With revPBE, we obtain for a thin (001)-oriented layer of NSc (approximately 11 Å thick, with Al on the outermost Sc sites) a calculated smallest valence-to-conduction band gap at the same k-point of 0.298 eV.

Calculations on the (110) surface of zinc-blende InP (F-43m) (4.2 Å film) with HSE06@PBE yield a calculated smallest valence-to-conduction band gap at the same k-point of 2.510 eV. In experiments on bulk InP (F-43m), the band gap is 1.34 eV (298 K).

With HSE06@PBE, we obtain for GaN a calculated smallest valence-to-conduction band gap at the same k-point of 2.930 eV. Experimentally, it has a band gap of 3.4 eV (bulk).

With r2SCAN, we obtain for the (11-20) ordered Mg0.5Cd0.5S surface (R-3m, #166) (11.4-Å-thick slab) a calculated smallest valence-to-conduction band gap at the same k-point of 1.314 eV.